Relaxed structures from a DFT study of these cases:
- a Ga vacancy with added 3 H near the interface of Al2O3 on GaN(0001)
- a Ga vacancy near the interface of Al2O3 on GaN(0001)

They can include metastable forms and reference structures, such as a clean host or a free molecule. Learned potentials proposed many of the starting structures, and made any amorphous part.

A periodic cell (Al52Ga74H7N75O79, charge +2), relaxed in HSE06:
287
Lattice="11.4785 0 0 -0.4415 11.47 0 -0.3313 -0.3754 23.6772" pbc="T T T"
N 7.869 5.506 0.049
N 0.798 10.098 0.043
N 8.748 2.465 0.122
N 2.533 4.011 0.07
N 10.962 4.792 0.13
N 6.541 0.181 0.231
N 0.338 1.696 0.197
N 4.75 6.275 0.17
N 6.964 8.561 0.154
N 3.907 9.374 0.189
N 1.686 7.073 0.257
N 10.052 7.841 0.295
N 9.159 10.897 0.284
Ga 5.164 1.492 0.664
Ga 2.16 2.205 0.69
Ga 7.362 3.748 0.672
Ga 4.313 4.481 0.746
Ga 2.548 10.638 0.736
Ga 8.301 0.739 0.844
Ga 10.479 3.019 0.771
Ga 1.232 5.252 0.793
Ga 9.583 6.013 0.799
Ga 6.558 6.758 0.768
Ga 3.484 7.582 0.813
Ga 0.346 8.368 0.833
Ga 5.672 9.838 0.819
Ga 10.968 11.347 0.795
Ga 8.686 9.091 0.876
N 5.182 1.46 2.657
N 2.109 2.222 2.665
N 10.496 2.993 2.724
N 7.39 3.746 2.674
N 4.303 4.507 2.712
N 1.226 5.28 2.74
N 6.524 6.802 2.733
N 2.537 10.639 2.711
N 10.948 11.391 2.747
N 8.279 0.708 2.775
N 9.608 6.031 2.752
N 3.434 7.577 2.754
N 0.351 8.347 2.776
N 8.716 9.104 2.803
N 5.645 9.87 2.76
Ga 3.43 0.959 3.318
Ga 0.35 1.723 3.337
Ga 5.634 3.233 3.32
Ga 2.545 3.995 3.348
Ga 7.834 5.516 3.349
Ga 6.498 0.201 3.354
Ga 8.718 2.502 3.353
Ga 10.939 4.771 3.373
Ga 4.758 6.289 3.35
Ga 1.673 7.057 3.381
Ga 10.05 7.817 3.372
Ga 6.949 8.582 3.394
Ga 3.869 9.368 3.354
Ga 0.791 10.129 3.387
Ga 9.164 10.898 3.375
N 6.495 0.199 5.313
N 3.414 0.964 5.286
N 0.336 1.728 5.305
N 8.723 2.491 5.317
N 5.628 3.245 5.289
N 2.529 4.007 5.316
N 10.932 4.779 5.335
N 7.835 5.537 5.309
N 4.745 6.312 5.314
N 1.656 7.061 5.34
N 10.049 7.827 5.332
N 6.953 8.605 5.347
N 3.86 9.369 5.316
N 9.158 10.899 5.334
N 0.772 10.13 5.364
Ga 11.36 -0.046 5.911
Ga 8.261 0.707 5.933
Ga 5.172 1.473 5.932
Ga 2.098 2.227 5.946
Ga 10.486 2.998 5.944
Ga 7.389 3.76 5.933
Ga 4.303 4.522 5.913
Ga 9.593 6.044 5.95
Ga 6.516 6.812 5.94
Ga 3.42 7.586 5.946
Ga 0.33 8.332 5.936
Ga 8.73 9.105 5.95
Ga 5.624 9.886 5.949
Ga 2.552 10.655 5.905
Ga 1.214 5.28 5.975
N 11.274 0.041 7.893
N 8.245 0.702 7.897
N 5.151 1.48 7.891
N 2.088 2.226 7.923
N 10.479 3.005 7.914
N 7.388 3.762 7.889
N 4.295 4.537 7.864
N 9.578 6.043 7.911
N 6.521 6.833 7.895
N 3.402 7.599 7.915
N 0.299 8.222 7.919
N 8.751 9.103 7.916
N 5.619 9.898 7.914
N 2.64 10.691 7.874
N 1.199 5.279 7.962
H 1.731 10.413 8.215
H 0.031 10.841 8.231
H 0.507 9.139 8.289
Ga 6.473 0.229 8.545
Ga 8.705 2.483 8.515
Ga 5.616 3.262 8.491
Ga 2.561 4.01 8.531
Ga 7.817 5.539 8.544
Ga 4.753 6.317 8.485
Ga 6.962 8.627 8.507
Ga 9.092 10.895 8.534
Ga 3.421 0.994 8.598
Ga 0.329 1.788 8.571
Ga 10.88 4.786 8.567
Ga 1.683 7.041 8.604
Ga 10.003 7.782 8.604
Ga 3.878 9.36 8.561
N 5.6 3.268 10.419
N 4.757 6.345 10.412
N 6.982 8.685 10.446
N 6.44 0.265 10.503
N 8.711 2.472 10.455
N 2.583 4.007 10.496
N 10.855 4.778 10.546
N 7.794 5.541 10.512
N 3.791 9.404 10.51
N 9.161 10.892 10.487
N 3.348 0.922 10.556
N 0.326 1.722 10.561
N 1.662 7.073 10.597
N 10.056 7.767 10.559
Ga 7.357 3.732 11.044
Ga 1.202 5.228 11.022
Ga 11.288 -0.02 11.09
Ga 10.423 2.987 11.132
Ga 4.363 4.577 11.074
Ga 6.497 6.88 11.053
Ga 3.473 7.599 11.12
Ga 8.763 9.115 11.124
Ga 5.621 9.93 11.056
Ga 8.221 0.711 11.155
Ga 5.113 1.55 11.178
Ga 2.114 2.255 11.201
Ga 9.501 6.018 11.284
Ga 0.274 8.148 11.418
Ga 2.581 10.655 11.364
N 0.683 10.077 11.479
H 8.338 0.605 12.686
O 1.076 4.995 12.845
O 6.621 7.369 12.816
O 0.09 10.622 12.777
O 4.751 1.972 12.941
O 7.294 3.353 12.859
O 4.764 4.772 12.915
O 3.908 7.506 12.907
O 9.157 8.931 12.945
O 5.413 9.951 12.881
O 1.833 2.442 13.025
O 10.363 2.982 13.053
O 9.055 6.119 13.155
O 2.693 10.851 13.222
O 0.217 7.763 13.288
Al 8.162 7.645 13.661
Al 5.593 3.308 13.758
Al 0.481 3.539 13.787
Al 5.356 8.328 13.821
Al 8.689 2.884 13.885
Al 4.054 6.056 13.927
Al 0.856 6.283 14.021
Al 4.306 10.813 13.978
Al 10.573 8.996 14.248
Al 1.265 11.147 14.396
Al 2.855 2.4 14.508
O 8.622 1.294 14.714
O -0.293 5.152 14.849
O 2.469 6.144 14.768
O 7.02 8.578 14.846
O 5.492 0.502 15.025
O 0.357 0.73 14.953
O 4.126 3.579 15.02
Al 9.343 5.695 14.951
O 4.366 9.379 15.012
O 5.133 6.828 15.051
O 9.679 7.591 15.146
O 6.659 2.965 15.219
O 8.965 3.983 15.183
O 0.694 9.617 15.227
O 9.466 10.215 15.186
Al 10.12 0.484 15.321
O 2.966 0.79 15.322
O 1.349 3.098 15.328
Al 7.01 1.164 15.596
O 7.556 5.92 15.674
Al 7.985 9.613 15.944
Al 6.529 7.294 16.145
Al 7.468 4.195 16.307
Al 4.478 0.851 16.547
Al 2.452 6.486 16.51
O 7.26 11.071 16.523
Al 0.652 1.944 16.591
Al -0.137 5.051 16.655
Al 4.105 9.141 16.698
O 10.364 1.451 16.753
Al 4.348 3.95 16.753
O 0.753 6.524 16.804
O 2.608 8.215 16.804
Al 0.98 9.048 16.9
O 9.747 5.791 16.963
Al 9.618 7.57 17.096
O 7.979 8.255 17.087
O 6.163 1.416 17.21
O 3.84 2.373 17.357
O 5.934 4.511 17.38
O 3.23 5.207 17.427
O 5.344 8.016 17.363
O 10.764 8.885 17.438
O 0.034 3.535 17.505
O 3.987 10.743 17.467
O 8.528 3.786 17.775
O 1.474 1.29 18.017
Al 9.611 2.433 17.99
Al 7.172 0.338 18.064
O 1.551 9.816 18.467
O 8.546 1.15 18.699
Al 9.081 5.31 18.711
O 9.703 7.182 18.993
Al 3.423 2.345 19.079
Al 5.08 7.667 19.087
Al 10.292 9.316 19.128
Al 1.542 -0.036 19.171
Al 5.922 4.646 19.212
O 5.923 10.783 19.244
O -0.619 11.011 19.329
Al 0.336 3.451 19.385
O 2.169 3.643 19.367
O 10.74 4.945 19.434
Al 2.933 5.316 19.383
O 4.659 5.999 19.426
O 1.671 6.634 19.432
O 3.748 8.804 19.412
O 8.693 10.104 19.362
Al 4.104 10.644 19.369
O 10.589 2.18 19.479
O 3.398 0.597 19.587
Al 9.878 0.497 19.686
O 4.88 3.274 19.712
O 7.56 5.193 19.714
Al 1.942 8.436 19.66
Al -0.195 6.652 19.826
Al 7.125 9.682 19.879
O 6.505 8.094 19.951
O 0.11 8.481 20.083
O 1.595 -0.291 21.126
O 0.545 3.621 21.308
O 3.054 5.138 21.298
O 3.98 10.617 21.316
O 9.328 0.633 21.41
O 6.75 2.086 21.37
O 3.419 2.283 21.517
O 2.039 8.642 21.473
Al 5.275 2.954 21.595
O 8.976 3.857 21.591
O 5.824 4.788 21.551
O 10.777 6.307 21.556
O 7.251 9.758 21.644
Al 3.166 0.45 21.67
Al 7.619 5.136 21.666
O 8.029 6.924 21.734
O 4.83 7.647 21.742
O 10.039 9.265 21.747
Al 0.482 9.599 21.768
Al 8.362 2.137 21.913
Al 2.245 3.642 21.855
Al 10.619 4.513 21.926
Al 6.637 8.07 21.896
Al 4.486 5.9 21.984
Al 3.664 9.004 22.012
Al 9.636 7.528 22.145
Al 8.774 10.479 22.141
H 6.249 -0.225 22.889
H -0.021 1.3 22.855
H 1.35 6.729 22.916
N 3.096 0.522 23.646
N 5.263 2.877 23.655

A periodic cell (Al52Ga74H7N75O79, charge +1, net moment 1 μB), relaxed in HSE06:
287
Lattice="11.4785 0 0 -0.4415 11.47 0 -0.3313 -0.3754 23.6772" pbc="T T T"
N 7.861 5.503 0.043
N 0.794 10.092 0.042
N 8.741 2.462 0.114
N 2.526 4.01 0.073
N 10.955 4.79 0.123
N 6.539 0.177 0.231
N 0.336 1.692 0.195
N 4.748 6.27 0.168
N 6.962 8.558 0.152
N 3.904 9.369 0.187
N 1.683 7.068 0.257
N 10.046 7.837 0.294
N 9.156 10.894 0.284
Ga 5.161 1.489 0.664
Ga 2.159 2.201 0.691
Ga 7.355 3.743 0.668
Ga 4.31 4.475 0.744
Ga 2.545 10.632 0.737
Ga 8.299 0.736 0.844
Ga 10.475 3.015 0.765
Ga 1.225 5.246 0.794
Ga 9.577 6.007 0.796
Ga 6.555 6.755 0.766
Ga 3.481 7.577 0.812
Ga 0.342 8.362 0.832
Ga 5.669 9.833 0.819
Ga 10.966 11.342 0.795
Ga 8.684 9.087 0.876
N 5.186 1.45 2.658
N 2.112 2.211 2.666
N 10.5 2.982 2.719
N 7.395 3.736 2.672
N 4.306 4.497 2.71
N 1.227 5.269 2.74
N 9.611 6.021 2.75
N 6.529 6.793 2.73
N 2.541 10.629 2.711
N 10.953 11.381 2.744
N 8.285 0.7 2.773
N 3.437 7.567 2.752
N 0.354 8.337 2.774
N 8.722 9.096 2.802
N 5.65 9.861 2.758
Ga 3.434 0.95 3.323
Ga 0.354 1.712 3.341
Ga 5.64 3.224 3.321
Ga 4.763 6.278 3.35
Ga 6.505 0.192 3.356
Ga 8.725 2.493 3.359
Ga 2.549 3.983 3.351
Ga 10.941 4.758 3.377
Ga 7.839 5.505 3.35
Ga 1.676 7.046 3.382
Ga 10.054 7.807 3.376
Ga 6.956 8.572 3.395
Ga 3.874 9.359 3.355
Ga 0.796 10.119 3.391
Ga 9.171 10.889 3.38
N 6.512 0.187 5.311
N 3.425 0.95 5.289
N 0.347 1.709 5.305
N 8.738 2.476 5.321
N 5.642 3.232 5.288
N 2.539 3.988 5.316
N 10.942 4.758 5.337
N 7.847 5.522 5.307
N 4.757 6.295 5.31
N 1.666 7.044 5.338
N 10.06 7.812 5.334
N 6.968 8.591 5.344
N 3.872 9.356 5.313
N 9.174 10.886 5.334
N 0.784 10.114 5.362
Ga 11.376 -0.064 5.93
Ga 8.28 0.691 5.946
Ga 5.187 1.459 5.935
Ga 7.404 3.744 5.939
Ga 4.314 4.505 5.917
Ga 6.529 6.798 5.941
Ga 3.433 7.569 5.943
Ga 0.342 8.317 5.944
Ga 5.64 9.873 5.946
Ga 2.563 10.64 5.913
Ga 2.104 2.208 5.961
Ga 10.503 2.976 5.965
Ga 1.224 5.26 5.978
Ga 9.605 6.026 5.955
Ga 8.744 9.095 5.961
N 11.299 0.015 7.897
N 8.274 0.682 7.904
N 5.177 1.465 7.888
N 2.094 2.2 7.932
N 10.507 2.972 7.932
N 7.41 3.745 7.891
N 4.309 4.516 7.866
N 9.596 6.018 7.911
N 6.54 6.816 7.89
N 3.424 7.577 7.903
N 0.318 8.196 7.916
N 8.771 9.094 7.921
N 5.644 9.884 7.9
N 2.664 10.675 7.873
N 1.215 5.251 7.957
H 1.763 10.402 8.241
H 0.526 9.102 8.315
H 0.038 10.818 8.274
Ga 6.502 0.211 8.548
Ga 8.728 2.464 8.531
Ga 5.637 3.246 8.496
Ga 2.574 3.981 8.542
Ga 4.773 6.297 8.487
Ga 6.98 8.613 8.509
Ga 3.908 9.34 8.55
Ga 3.445 0.983 8.598
Ga 0.343 1.737 8.634
Ga 10.897 4.759 8.579
Ga 7.834 5.524 8.553
Ga 1.705 7.013 8.596
Ga 10.018 7.763 8.603
Ga 9.131 10.884 8.577
N 5.627 3.258 10.42
N 4.781 6.322 10.41
N 6.996 8.667 10.441
N 6.479 0.249 10.496
N 3.392 0.923 10.544
N 8.735 2.458 10.468
N 2.6 3.971 10.504
N 7.81 5.531 10.515
N 10.066 7.744 10.547
N 3.851 9.375 10.482
N 9.205 10.887 10.517
N 0.34 1.651 10.621
N 10.873 4.748 10.553
N 1.698 7.021 10.57
N 0.799 9.992 10.916
Ga 7.384 3.72 11.05
Ga 1.222 5.201 11.019
Ga 10.459 2.943 11.149
Ga 4.378 4.557 11.074
Ga 6.514 6.87 11.069
Ga 3.494 7.583 11.098
Ga 8.776 9.107 11.104
Ga 5.644 9.92 11.06
Ga 8.265 0.684 11.167
Ga 5.151 1.531 11.168
Ga 2.125 2.217 11.221
Ga -0.12 -0.144 11.295
Ga 9.521 6.009 11.285
Ga 0.319 8.159 11.327
Ga 2.592 10.624 11.268
H 8.327 0.625 12.704
O 1.091 5.018 12.846
O 6.61 7.391 12.827
O 4.801 1.945 12.93
O 7.311 3.369 12.868
O 4.766 4.774 12.917
O 3.901 7.507 12.89
O 9.105 8.959 12.924
O 5.357 9.983 12.874
O 1.833 2.449 13.053
O 10.382 2.999 13.076
O 9.044 6.131 13.141
O -0.202 10.702 13.069
O 2.605 10.853 13.138
O 0.226 7.816 13.209
Al 5.598 3.305 13.749
Al 8.163 7.673 13.672
Al 0.493 3.579 13.8
Al 5.325 8.368 13.812
Al 8.708 2.904 13.893
Al 4.044 6.069 13.921
Al 0.845 6.345 13.979
Al 4.214 10.867 13.953
Al 10.585 9.183 14.103
Al 1.16 11.155 14.342
Al 2.829 2.408 14.548
O 8.643 1.327 14.743
O -0.293 5.206 14.836
O 2.45 6.183 14.761
O 6.987 8.617 14.849
Al 9.339 5.732 14.931
O 5.517 0.485 15.015
O 4.12 3.586 15.006
O 4.294 9.409 14.985
O 5.107 6.857 15.053
O 9.65 7.627 15.108
O 0.398 0.786 15.154
O 6.656 2.979 15.221
O 8.967 4.017 15.184
O 0.708 9.632 15.236
O 9.451 10.252 15.206
O 3.011 0.766 15.261
Al 10.131 0.51 15.375
O 1.346 3.144 15.361
Al 7.017 1.175 15.592
O 7.537 5.944 15.668
Al 7.974 9.639 15.938
Al 6.514 7.324 16.131
Al 7.461 4.222 16.296
Al 4.49 0.847 16.513
Al 2.435 6.495 16.508
O 7.26 11.094 16.544
Al 0.623 1.975 16.64
Al -0.151 5.068 16.641
Al 4.345 3.959 16.737
Al 4.083 9.158 16.673
O 10.325 1.46 16.833
O 0.749 6.519 16.848
O 2.595 8.221 16.832
Al 0.976 9.081 16.891
O 9.738 5.823 16.958
Al 9.618 7.605 17.038
O 7.973 8.279 17.082
O 6.15 1.433 17.203
O 3.819 2.371 17.304
O 5.922 4.519 17.374
O 3.227 5.215 17.418
O 5.333 8.046 17.355
O 10.764 8.901 17.437
O 0.008 3.563 17.516
O 3.979 10.754 17.462
O 8.507 3.822 17.776
Al 9.555 2.458 18.032
Al 7.149 0.358 18.071
O 1.497 1.389 18.116
O 1.547 9.848 18.472
O 8.497 1.178 18.75
Al 9.063 5.355 18.703
Al 3.316 2.33 18.997
O 9.696 7.212 18.995
Al 5.07 7.681 19.073
Al 10.277 9.317 19.118
Al 1.531 -0.022 19.202
Al 5.893 4.644 19.204
O 5.908 10.792 19.247
O -0.632 11.027 19.315
Al 0.311 3.468 19.387
O 2.138 3.677 19.365
Al 2.925 5.325 19.379
O 4.646 6.014 19.423
O 1.665 6.646 19.446
O 3.741 8.815 19.422
O 8.684 10.121 19.369
Al 4.09 10.653 19.362
O 10.556 2.202 19.503
O 10.709 4.961 19.452
O 3.391 0.603 19.599
Al 9.859 0.505 19.685
O 4.815 3.279 19.682
O 7.536 5.206 19.709
Al 1.935 8.449 19.653
Al -0.203 6.668 19.82
O 6.492 8.103 19.947
Al 7.113 9.691 19.874
O 0.106 8.502 20.083
O 1.581 -0.283 21.136
O 0.533 3.627 21.312
O 3.043 5.144 21.303
O 3.973 10.622 21.322
O 9.317 0.634 21.416
O 6.732 2.099 21.355
O 3.404 2.287 21.545
O 5.806 4.781 21.537
O 2.033 8.65 21.471
Al 5.242 2.95 21.562
O 8.961 3.862 21.589
O 10.777 6.32 21.559
O 7.242 9.76 21.642
Al 3.161 0.457 21.672
Al 7.602 5.134 21.653
O 8.019 6.924 21.731
O 4.826 7.647 21.746
O 10.03 9.266 21.75
Al 0.474 9.596 21.767
Al 8.345 2.14 21.904
Al 2.235 3.647 21.856
Al 10.606 4.522 21.915
Al 6.629 8.072 21.89
Al 4.477 5.901 21.982
Al 3.658 9.006 22.007
Al 9.626 7.529 22.144
Al 8.765 10.48 22.14
H 6.245 -0.23 22.889
H -0.021 1.294 22.854
H 1.346 6.721 22.916
N 3.092 0.516 23.651
N 5.258 2.871 23.653

A periodic cell (Al52Ga74H7N75O79, charge +1, net moment 1 μB), relaxed in HSE06:
287
Lattice="11.4785 0 0 -0.4415 11.47 0 -0.3313 -0.3754 23.6772" pbc="T T T"
N 7.846 5.512 0.041
N 0.783 10.1 0.034
N 8.727 2.467 0.106
N 2.521 4.016 0.086
N 10.938 4.804 0.089
N 6.949 8.563 0.146
N 6.528 0.184 0.226
N 0.324 1.7 0.188
N 4.738 6.276 0.161
N 3.894 9.375 0.183
N 1.672 7.076 0.251
N 10.03 7.847 0.296
N 9.141 10.895 0.29
Ga 5.15 1.498 0.657
Ga 2.148 2.206 0.686
Ga 10.462 3.033 0.739
Ga 7.344 3.752 0.656
Ga 4.303 4.483 0.743
Ga 2.534 10.639 0.726
Ga 8.287 0.747 0.837
Ga 1.203 5.253 0.773
Ga 9.566 6.011 0.778
Ga 6.543 6.76 0.759
Ga 3.471 7.581 0.799
Ga 0.329 8.37 0.821
Ga 5.659 9.841 0.809
Ga 10.953 11.351 0.782
Ga 8.668 9.091 0.874
N 5.176 1.463 2.656
N 2.102 2.222 2.663
N 10.489 2.997 2.704
N 7.385 3.748 2.67
N 4.297 4.509 2.713
N 1.214 5.279 2.729
N 9.601 6.031 2.741
N 6.518 6.806 2.728
N 3.429 7.578 2.743
N 2.532 10.642 2.705
N 10.941 11.395 2.737
N 8.273 0.714 2.77
N 0.344 8.35 2.767
N 8.707 9.108 2.8
N 5.641 9.875 2.752
Ga 6.495 0.206 3.349
Ga 3.425 0.963 3.314
Ga 0.341 1.728 3.326
Ga 8.716 2.507 3.349
Ga 5.631 3.236 3.316
Ga 2.537 3.998 3.34
Ga 7.83 5.517 3.34
Ga 4.754 6.29 3.343
Ga 3.865 9.37 3.34
Ga 10.93 4.77 3.365
Ga 1.667 7.056 3.362
Ga 10.041 7.818 3.358
Ga 6.943 8.585 3.389
Ga 0.785 10.134 3.373
Ga 9.158 10.903 3.367
N 6.501 0.205 5.31
N 3.416 0.971 5.284
N 0.336 1.729 5.295
N 8.73 2.493 5.319
N 5.633 3.247 5.289
N 2.529 4.006 5.313
N 10.934 4.777 5.332
N 7.839 5.539 5.303
N 4.749 6.31 5.307
N 1.661 7.061 5.322
N 10.046 7.832 5.319
N 6.957 8.608 5.34
N 3.866 9.371 5.302
N 0.777 10.139 5.35
N 9.16 10.903 5.324
Ga 11.36 -0.042 5.91
Ga 8.269 0.708 5.94
Ga 5.177 1.476 5.933
Ga 7.396 3.762 5.932
Ga 4.305 4.521 5.91
Ga 9.599 6.048 5.944
Ga 6.521 6.815 5.932
Ga 3.426 7.586 5.929
Ga 0.335 8.343 5.904
Ga 5.631 9.891 5.938
Ga 2.561 10.659 5.892
Ga 2.091 2.227 5.95
Ga 10.495 2.994 5.958
Ga 1.215 5.283 5.968
Ga 8.734 9.114 5.95
N 11.291 0.016 7.879
N 8.261 0.701 7.906
N 5.159 1.48 7.895
N 2.079 2.22 7.929
N 10.505 2.985 7.932
N 7.4 3.765 7.891
N 4.302 4.534 7.866
N 9.593 6.044 7.904
N 6.533 6.839 7.883
N 3.424 7.598 7.893
N 0.288 8.125 7.855
N 8.756 9.12 7.914
N 5.634 9.908 7.896
N 2.645 10.682 7.857
N 1.209 5.28 7.954
H 1.731 10.356 8.144
H 0.009 10.764 8.19
Ga 8.722 2.483 8.523
Ga 5.627 3.264 8.493
Ga 2.567 4 8.536
Ga 7.826 5.549 8.542
Ga 4.769 6.318 8.478
Ga 6.968 8.637 8.503
Ga 3.901 9.36 8.539
Ga 6.49 0.229 8.55
Ga 3.418 0.993 8.588
Ga 0.335 1.734 8.633
Ga 10.891 4.78 8.574
Ga 1.715 7.048 8.598
Ga 10.001 7.803 8.605
Ga 9.124 10.907 8.577
H 0.808 9.899 9.736
N 5.619 3.278 10.433
N 4.776 6.347 10.403
N 6.984 8.696 10.435
N 6.46 0.272 10.514
N 8.728 2.478 10.459
N 2.594 3.994 10.503
N 10.865 4.775 10.55
N 7.801 5.556 10.501
N 10.056 7.776 10.544
N 3.845 9.396 10.473
N 9.207 10.912 10.519
N 3.373 0.956 10.552
N 0.33 1.659 10.629
N 1.692 7.049 10.566
N 0.793 10.012 10.745
Ga 7.39 3.747 11.032
Ga 1.214 5.23 11.012
Ga 5.128 1.555 11.136
Ga 10.452 2.965 11.141
Ga 4.372 4.592 11.073
Ga 6.51 6.896 11.067
Ga 3.489 7.605 11.098
Ga 8.761 9.135 11.103
Ga 5.63 9.934 11.076
Ga 8.264 0.705 11.166
Ga 2.085 2.253 11.213
Ga 2.573 10.636 11.237
Ga -0.111 -0.153 11.339
Ga 9.509 6.038 11.287
Ga 0.311 8.198 11.313
H 8.298 0.652 12.703
O 1.147 5.034 12.837
O 6.605 7.427 12.817
O 4.725 2.082 12.943
O 7.331 3.393 12.856
O 4.785 4.827 12.915
O 3.879 7.522 12.889
O 9.092 9.001 12.918
O 5.323 9.971 12.888
O 1.875 2.472 13.114
O 10.397 3.019 13.053
O 8.995 6.162 13.116
O -0.246 10.775 13.116
O 2.586 10.882 13.095
O 0.244 7.894 13.181
Al 8.161 7.706 13.674
Al 5.691 3.429 13.759
Al 0.499 3.611 13.809
Al 5.327 8.355 13.825
Al 8.737 2.913 13.899
Al 4.012 6.095 13.932
Al 0.847 6.4 13.933
Al 4.167 10.797 13.991
Al 3.324 2.205 14.119
Al 10.573 9.24 14.096
Al 1.127 11.218 14.339
O 8.674 1.325 14.727
O -0.372 5.39 14.713
O 2.426 6.211 14.773
O 5.528 0.488 14.947
Al 9.331 5.765 14.925
O 6.978 8.623 14.862
O 4.16 3.56 14.978
O 5.117 6.854 15.034
O 4.251 9.365 15.007
O 9.607 7.666 15.093
O 3.083 0.758 15.157
O 0.426 0.86 15.192
O 6.711 2.976 15.201
O 9.017 4.02 15.188
O 0.726 9.695 15.242
O 9.465 10.26 15.228
Al 10.153 0.514 15.385
O 0.86 3.413 15.533
Al 7.041 1.147 15.566
O 7.525 5.923 15.646
Al 8.001 9.612 15.961
Al 6.519 7.309 16.135
Al 7.498 4.211 16.314
Al 4.505 0.831 16.499
Al -0.116 4.807 16.456
Al 2.365 6.418 16.545
O 7.263 11.076 16.532
Al 0.544 1.997 16.686
Al 4.348 3.923 16.721
Al 4.03 9.102 16.699
O 10.294 1.371 16.893
O 9.749 5.76 16.93
O 0.736 6.231 16.95
O 2.516 8.17 16.852
Al 0.98 9.164 16.897
Al 9.646 7.538 17.034
O 7.987 8.237 17.089
O 6.153 1.409 17.162
O 3.816 2.337 17.283
O 5.313 8.016 17.35
O 5.927 4.49 17.353
O 3.265 5.181 17.416
O 10.792 8.852 17.419
O 3.952 10.734 17.433
O -0.207 3.486 17.68
O 8.488 3.781 17.796
Al 7.161 0.359 18.059
O 1.494 1.4 18.122
Al 9.606 2.462 18.081
O 1.553 9.876 18.476
Al 9.08 5.321 18.683
O 8.485 1.177 18.774
Al 3.266 2.319 18.96
O 9.718 7.178 18.973
Al 5.061 7.666 19.073
Al 10.269 9.291 19.095
Al 1.508 -0.011 19.217
Al 5.886 4.632 19.179
O 5.893 10.787 19.221
O 8.672 10.092 19.35
Al 4.074 10.653 19.346
O -0.647 11.002 19.299
O 2.099 3.669 19.353
Al 2.92 5.3 19.374
O 4.64 6.004 19.428
O 3.731 8.811 19.392
Al 0.27 3.439 19.467
O 1.672 6.638 19.467
O 3.38 0.605 19.596
O 10.545 2.142 19.61
O 10.643 4.92 19.62
Al 1.928 8.442 19.644
Al 9.837 0.47 19.697
O 4.782 3.283 19.662
O 7.525 5.206 19.691
Al -0.195 6.65 19.818
O 6.481 8.099 19.942
Al 7.096 9.69 19.866
O 0.101 8.501 20.068
O 1.564 -0.271 21.135
O 6.706 2.086 21.35
O 3.039 5.127 21.302
O 3.963 10.62 21.309
O 9.278 0.607 21.425
O 0.537 3.607 21.352
Al 5.222 2.951 21.541
O 5.796 4.774 21.534
O 2.026 8.662 21.461
O 3.399 2.285 21.555
O 8.928 3.859 21.595
Al 7.588 5.134 21.629
O 10.805 6.366 21.584
O 7.224 9.755 21.635
Al 3.155 0.459 21.661
O 8.015 6.924 21.724
O 4.812 7.647 21.738
O 10.018 9.271 21.747
Al 10.585 4.547 21.845
Al 0.459 9.598 21.752
Al 8.325 2.133 21.887
Al 2.234 3.641 21.874
Al 6.619 8.067 21.881
Al 4.469 5.896 21.969
Al 3.649 9.009 22.003
Al 9.621 7.537 22.145
Al 8.743 10.468 22.149
H -0.026 1.306 22.845
H 6.235 -0.218 22.884
H 1.325 6.73 22.91
N 3.083 0.521 23.647
N 5.248 2.879 23.655
